When Al2SbP (space group Ima2) is calculated with DFT-PBEsol, the volume is 24.6 Å³ per atom.

We ran DFT-PBE on MgB2SnO6 (space group R-3) and found that its calculated bandgap energy is 3.59 eV.

When zinc-blende SiGe (space group F-43m) ((001)-plane biaxial strain: +1%) is calculated with DFT-PBE, the total energy per atom referenced to zero strain is 1.927 meV/atom and the average in-plane stress (σxx + σyy)/2 (tensile > 0) is 1.383 GPa.

We ran PET-MAD-S 1.6+D3(BJ) (machine-learned potential) on PtHfS4 (space group P2/m) ((100)-plane biaxial strain: +1%) and found that its volume is 20.7 Å³ per atom.